Task: estimate the vdW-DF-cx result for YGe3 (Cmcm).
Answer: magnetic moment 0.00 μB/atom

Q: What does r2SCAN give for Ti2OsC (I4mm)?
A: The magnetic moment is 0.00 μB/atom.

Task: estimate the r2SCAN result for La3Ir4Ge16 (I4/mmm).
Answer: magnetic moment 0.00 μB/atom

Task: estimate the r2SCAN result for ordered KMg0.5Hg3.5 (P4/mbm).
Answer: magnetic moment 0.00 μB/atom

Q: What does r2SCAN give for LiCaAlN2 (P21/c)?
A: The magnetic moment is 0.00 μB/atom.

Q: What does r2SCAN give for RbTaMoO6 (Cc)?
A: The magnetic moment is 0.00 μB/atom.

Q: What does r2SCAN+rVV10 give for K2PtBr4 (P4/mmm)?
A: The magnetic moment is 0.00 μB/atom.

Task: estimate the r2SCAN result for Lu5YNiCu3 (P4mm) (remark: the magnetic order is undecided).
Answer: magnetic moment 0.00 μB/atom

Task: estimate the PBE result for BaSrZn (I4mm).
Answer: magnetic moment 0.00 μB/atom

Q: What does r2SCAN give for LiBeVO4 (Cmcm)?
A: The magnetic moment is 0.00 μB/atom.

Q: What does r2SCAN give for NaCaPt2P2 (P-3m1)?
A: The magnetic moment is 0.00 μB/atom.

Task: estimate the rev-vdW-DF2 result for Pb2MgSe3 (Imm2).
Answer: magnetic moment 0.00 μB/atom

Task: estimate the PBEsol result for Zr3Ge (Cmcm).
Answer: magnetic moment 0.00 μB/atom

Task: estimate the r2SCAN result for NaCaPdH6 (F-43m).
Answer: magnetic moment 0.00 μB/atom

Task: estimate the r2SCAN+rVV10 result for Nb2BS (P63/mmc).
Answer: magnetic moment 0.00 μB/atom

Task: estimate the r2SCAN result for CaNiAl4 (Cmcm).
Answer: magnetic moment 0.00 μB/atom